{"formula": "bare Ru(0001)", "case": "reaction Hf(NMe2)4 → C8H23HfN4* + H* (by C-H scission; Hf(NMe2)4 = tetrakis(dimethylamido)hafnium) at a full inhibitor layer of hexafluoroacetylacetone (enol) (bound by Hhfac → C5HO2F6* + ½ H2; 2.5 per nm²), less one molecule per cell,, 1.57 nm² cell", "xc": "r²SCAN+rVV10", "atoms-in-molecules (AIM) charge of the reacting Ru atom at the transition state [e]": 0.04, "atoms-in-molecules (AIM) charge of the reacting C atom at the transition state [e]": 0.49, "atoms-in-molecules (AIM) charge of the reacting H atom at the transition state [e]": -0.15}